{"formula": "Sr2CaSbO6", "sg": "P21/c", "xc": "G0W0@r²SCAN", "band narrowing at EF from r2SCAN to G0W0 [%]": 0.00, "occupied quasiparticle bandwidth from one-shot GW on r2SCAN [eV]": 3.27, "G_0W_0(r²SCAN) QP spectral weight Z at the Fermi energy": 0.393}
{"formula": "BiGe₄Te₅", "sg": "Immm", "xc": "G0W0@r²SCAN", "band narrowing at EF from r2SCAN to G0W0 [%]": -4, "occupied quasiparticle bandwidth from one-shot GW on r2SCAN [eV]": 9.41, "G_0W_0(r²SCAN) QP spectral weight Z at the Fermi energy": 0.742}
{"formula": "LiSn₄S₈", "sg": "R3̄m", "xc": "G0W0@r²SCAN", "band narrowing at EF from r2SCAN to G0W0 [%]": -7, "occupied quasiparticle bandwidth from one-shot GW on r2SCAN [eV]": 1.19, "G_0W_0(r²SCAN) QP spectral weight Z at the Fermi energy": 0.641}
{"formula": "C15 RbBi₂", "xc": "G0W0@r²SCAN", "band narrowing at EF from r2SCAN to G0W0 [%]": 2, "occupied quasiparticle bandwidth from one-shot GW on r2SCAN [eV]": 5.19, "G_0W_0(r²SCAN) QP spectral weight Z at the Fermi energy": 0.721}
{"formula": "LiSr2Ge3", "sg": "Fmmm", "xc": "G0W0@r²SCAN", "band narrowing at EF from r2SCAN to G0W0 [%]": -4, "occupied quasiparticle bandwidth from one-shot GW on r2SCAN [eV]": 4.28, "G_0W_0(r²SCAN) QP spectral weight Z at the Fermi energy": 0.681}
{"formula": "Cs₂HgAlBr₆", "sg": "Fm3̄m", "xc": "G0W0@r²SCAN", "band narrowing at EF from r2SCAN to G0W0 [%]": -2, "occupied quasiparticle bandwidth from one-shot GW on r2SCAN [eV]": 7.90, "G_0W_0(r²SCAN) QP spectral weight Z at the Fermi energy": 0.592}
{"formula": "InSn2S4", "sg": "C2/m", "xc": "G0W0@r²SCAN", "band narrowing at EF from r2SCAN to G0W0 [%]": -2, "occupied quasiparticle bandwidth from one-shot GW on r2SCAN [eV]": 8.04, "G_0W_0(r²SCAN) QP spectral weight Z at the Fermi energy": 0.666}
{"formula": "In₃Se₄", "sg": "R3̄m", "xc": "G0W0@r²SCAN", "band narrowing at EF from r2SCAN to G0W0 [%]": -4, "occupied quasiparticle bandwidth from one-shot GW on r2SCAN [eV]": 7.52, "G_0W_0(r²SCAN) QP spectral weight Z at the Fermi energy": 0.701}
{"formula": "KSrNb₂O₆", "sg": "P4/mmm", "xc": "G0W0@r²SCAN", "band narrowing at EF from r2SCAN to G0W0 [%]": 9, "occupied quasiparticle bandwidth from one-shot GW on r2SCAN [eV]": 0.65, "G_0W_0(r²SCAN) QP spectral weight Z at the Fermi energy": 0.636}